First-principles data

crystal  symmetry  system  method  remark  result
TaSe₂  -  2D sheet, under an in-plane biaxial strain of +2.4%  r2SCAN  -  DOS within ~0.2 eV of EF 0.814 states/eV per atom; E_strained − E_unstrained 15.81 meV per atom; mean in-plane 2D stress (positive = tensile) 3.141 N/m
B1 YBi  -  -  PBE+SOC  -  DOS within ~0.2 eV of EF 0.183 states/eV per atom; ⟨vF⟩ 6.882 10⁵ m/s
GeSi₄C₅  R3m, No. 160  at 3 GPa  GFN1-xTB (tight binding)  doubtful: it relaxed to a cell whose proportions differ from the given one's by over 8%  DOS within ~0.2 eV of EF 0.269 states/eV per atom
Ag₂CuSn  Pmm2, No. 25  (001)-plane biaxial strain: +2%  r2SCAN  doubtful: the k-mesh, or the interpolation on it, may be too coarse  DOS within ~0.2 eV of EF 0.250 states/eV per atom
Sr₂ZrRuO₆  C2/m, No. 12  uniaxial [100] strain of +1.5%  revTPSS  -  DOS within ~0.2 eV of EF 0.254 states/eV per atom; spin polarisation of the electronic states near the Fermi level -99.80 %; largest atomic spin magnetic moment 1.399 μB
CoZnO₂  P3m1, No. 156  (0001)-plane biaxial strain: -1%  PBEsol  not the ground state; doubtful: the average over energy may be far from the value at the Fermi level itself, and can even change the other way  DOS within ~0.2 eV of EF 0.511 states/eV per atom
MoSiC₂  P3m1, No. 156  uniaxial [0001] strain of +3%  PBEsol  -  DOS within ~0.2 eV of EF 0.297 states/eV per atom; ⟨vF⟩ 3.856 10⁵ m/s; E_strained − E_unstrained 12.48 meV per atom; longitudinal stress in uniaxial tension (+) or compression (−) 11.43 GPa
YNbSe2Te2  P-6m2  at 4 GPa  optB88-vdW  -  DOS within ~0.2 eV of EF 0.939 states/eV per atom
Ru₃Pt₂  P3̄m1, No. 164  at the lattice parameters of Ru₃Ni₂  LDA  -  DOS within ~0.2 eV of EF 1.116 states/eV per atom
VNiF  R3m, No. 160  (0001)-plane biaxial strain: -1.5%  PBE  -  DOS within ~0.2 eV of EF 0.940 states/eV per atom; ⟨vF⟩ 2.687 10⁵ m/s; E_strained − E_unstrained 5.373 meV per atom; mean in-plane normal stress in the tension-positive convention -4.910 GPa
PbSiGe2  R3m  -1% biaxial strain in the (11-20) plane  PBE  doubtful: the k-mesh, or the interpolation on it, may be too coarse  DOS within ~0.2 eV of EF 0.144 states/eV per atom; ⟨vF⟩ 5.942 10⁵ m/s
Hg₅STe₄  I4/mmm, No. 139  at 1.5 GPa  PBE  -  DOS within ~0.2 eV of EF 0.556 states/eV per atom